crystal & space group & case & method & remark & result \\
\hline
triclinic O9 P2 Ti2 & No. 2 & at a temperature of 300 K & r2SCAN meta-GGA & - & lattice thermal conductivity (a) 3.6 W/(m K); lattice thermal conductivity (b) 2.7 W/(m K); lattice thermal conductivity (c) 3.9 W/(m K) \\
tetragonal Ir1 La2 Pt3 Sb4 & No. 115 & - & r2SCAN meta-GGA & - & quadrupole coupling size (Ir) 304 MHz; highest NQR line (Ir) 152 MHz \\
BaAl2GeS6 & P1 & - & r2SCAN meta-GGA & - & rms displacement at 298 K (Ba, a) 0.150 Å; rms displacement at 298 K (Ba, b) 0.157 Å; rms displacement at 298 K (Ba, c) 0.147 Å; rms displacement at 298 K (Al, a) 0.104 Å; rms displacement at 298 K (Al, b) 0.099 Å; rms displacement at 298 K (Al, c) 0.098 Å \\
hexagonal Au1 Ca2 P2 Pd1 & No. 187 & - & r2SCAN meta-GGA & - & field gradient Vzz (Au) 46.4 ×10²¹ V/m²; field gradient's asymmetry (Au) 0.00 \\
tetragonal Ga4 Sb2 Se1 Sn1 & No. 121 & manganese substituting for gallium, under the most favorable growth conditions for the defect & r²SCAN+rVV10 with HSE06 band edges & further charges may be stable & formation energy with Fermi level in mid gap 1.32 eV \\
monoclinic Li2 S3 Sn1 & No. 15 & valence-band holes & r²SCAN+SOC & - & highest power factor over relaxation time (300 K) 42 ×10¹⁰ W/(m K² s); highest power factor over relaxation time (600 K) 64 ×10¹⁰ W/(m K² s); highest power factor over relaxation time (900 K) 79 ×10¹⁰ W/(m K² s) \\
TaAu2Zn & P4/mmm & - & r2SCAN meta-GGA & - & field gradient Vzz (Au) -2.29 ×10²¹ V/m²; field gradient's asymmetry (Au) 0.00 \\
cubic Ca1 Ir4 Zr1 & No. 216 & - & r2SCAN meta-GGA & - & field gradient Vzz (Ir) -21.4 ×10²¹ V/m²; field gradient's asymmetry (Ir) 0.00; quadrupole coupling size (Ir) 423 MHz; highest NQR line (Ir) 211 MHz \\
WMnB & Pnma & - & r²SCAN+SOC & - & orbital moments (spins along b, W) -0.002 μB; orbital moments (spins along b, B) -0.003 μB; orbital moments (spins along c, B) -0.003 μB \\
tetragonal Cu1 P1 S3 & No. 136 & - & r²SCAN+SOC & The undoped crystal's own electrons and holes change the coefficient by 10 μV/K or more up to 10¹⁸ per cm³ at 900 K, and the second set's often at heavier doping and lower temperature too. Those values hang on the gap, and on giving electrons and holes the same relaxation time. r2SCAN usually makes a gap too narrow & undoped conductivity over relaxation time (600 K) 1.4e-05 ×10¹⁸ per Ω m s \\
tetragonal Au1 Ir3 Zn4 & No. 139 & - & r2SCAN meta-GGA & - & field gradient Vzz (Au) -0.10 ×10²¹ V/m²; field gradient's asymmetry (Au) 0.00; quadrupole coupling size (Au) 1.28 MHz; highest NQR line (Au) 0.641 MHz \\
SiLaAlO$_{x}$N$_{y}$ glass (Si:La:Al = 76:18:6, O:N = 41:59) & - & - & r²SCAN+U with HSE06's shift & a learned potential made the glass & calculated Tauc gap 4.340 eV; refractive index at 633 nm 1.928 \\
rhombohedral Ba1 F6 Mn1 & No. 166 & - & r²SCAN+SOC & - & orbital moments (spins along c, Mn) -0.015 μB \\
Nb2S9 & P-1 & - & HSE06+SOC & - & undoped Seebeck coefficient with scattering by density of states (900 K) -258 μV/K \\
monoclinic Cu2 Mg1 S2 Se2 Si1 & No. 5 & - & r2SCAN meta-GGA & - & rms displacement at 298 K (S, a) 0.091 Å; rms displacement at 298 K (S, b) 0.096 Å; rms displacement at 298 K (S, c) 0.097 Å \\
tetragonal Au1 Bi4 Pt3 Sr2 & No. 115 & - & r²SCAN+rVV10 & - & quadrupole coupling size (Au) 71.6 MHz; highest NQR line (Au) 35.8 MHz \\
orthorhombic Ir1 La2 Pt1 Zn4 & No. 38 & Ir-193 Moessbauer spectrometry & r2SCAN meta-GGA & - & quadrupole splitting (Ir) 5.83 mm/s; field gradient Vzz (Ir) 34.9 ×10²¹ V/m²; field gradient's asymmetry (Ir) 0.73 \\
tetragonal Cl1 F2 Hg1 Rb1 & No. 123 & - & r2SCAN meta-GGA & - & field gradient Vzz (Hg) 3.84 ×10²¹ V/m²; field gradient's asymmetry (Hg) 0.00 \\
hexagonal Pd3 V1 & No. 194 & - & r²SCAN+SOC & - & magnetic anisotropy constant 0.57 MJ/m³; magnetic anisotropy energy 0.21 meV per magnetic atom \\
tetragonal Au1 Ca2 Cu4 Ge3 & No. 115 & - & r2SCAN meta-GGA & - & quadrupole coupling size (Au) 201 MHz; highest NQR line (Au) 101 MHz \\
triclinic In2 Mn1 S3 Se1 & No. 1 & - & r²SCAN+rVV10 & - & rms displacement at 298 K (Se, a) 0.114 Å; rms displacement at 298 K (Se, b) 0.121 Å; rms displacement at 298 K (Se, c) 0.122 Å; rms displacement at 298 K (S, a) 0.121 Å; rms displacement at 298 K (S, b) 0.119 Å; rms displacement at 298 K (S, c) 0.116 Å \\
Ca2LaPd & Cmcm & - & r2SCAN meta-GGA & - & field gradient Vzz (Ca) -1.08 ×10²¹ V/m²; field gradient's asymmetry (Ca) 0.68; quadrupole coupling size (Ca) 1.06 MHz; highest NQR line (Ca) 0.217 MHz; field gradient Vzz (La) 1.21 ×10²¹ V/m²; field gradient's asymmetry (La) 0.09 \\
Na4IrO4 & I4/m & 193Ir Mössbauer spectrum & r2SCAN meta-GGA & - & quadrupole splitting (Ir) 8.35 mm/s; field gradient Vzz (Ir) 54.1 ×10²¹ V/m²; field gradient's asymmetry (Ir) 0.00 \\
orthorhombic Ir1 Ni2 Pt3 & No. 65 & - & r²SCAN+SOC & - & orbital moments (spins along b, Ir) 0.007 μB \\